At the HSE06 on r2SCAN geometries level, an O atom (bonded to 2 In and 1 Ga; to 2 In, 1 Ga and 1 Zn without the defect; 2.97 Å from the defect) at interstitial H (charge -1; as H on metal; nearest metals Ga at 1.7 Å, In at 1.9 Å, In at 3.0 Å, Ga at 3.0 Å and In at 3.2 Å) in a-In–Ga–Zn–O with cation ratio In:Ga:Zn = 2:1:2 (remark: such values missed their lab check; a learned potential made the glass; usually not the lowest form at this charge) shows a quadrupole coupling C_Q of ¹⁷O of 2.58 MHz. At the DFT (r2SCAN) level, an O atom (bonded to 4 Zn; 2.17 Å from the defect) at interstitial H (charge -1; as a hydroxyl; nearest metals Zn at 2.3 Å, In at 2.4 Å, Zn at 2.4 Å, Zn at 2.5 Å and Zn at 2.8 Å) in amorphous form of InGaZnO4 (remark: such values missed their lab check; a learned potential made the glass; it may ionize in a larger cell; metals trap two of the electrons, and in HSE06 such forms are almost never as stable as charge +1; includes a lasting rearrangement of the glass) shows a quadrupole coupling C_Q of ¹⁷O of 1.76 MHz and a field-gradient asymmetry η of 0.68. At the LAK on r2SCAN geometries level, an O atom (bonded to 2 In and 1 Ga at 1.83 to 2.09 Å) in a-In–Ga–Zn–O with cation ratio In:Ga:Zn = 1:4:1 (quenched, defect-free, sample ID 2) (remark: such values missed their lab check; a learned potential made the glass) shows a quadrupole coupling C_Q of ¹⁷O of 4.79 MHz. At the LAK on r2SCAN geometries level, an O atom (bonded to 3 In; to 3 In and 1 Zn without the defect; 2.51 Å from the defect) at an O vacancy (charge 0; the missing O was bonded to 2 In and 1 Ga; nearest metals Ga at 1.5 Å, In at 1.8 Å, In at 2.5 Å, Ga at 3.4 Å and Zn at 3.5 Å) in a-In–Ga–Zn–O with cation ratio In:Ga:Zn = 3:1:2 (remark: such values missed their lab check; a learned potential made the glass) shows a quadrupole coupling C_Q of ¹⁷O of 3.12 MHz.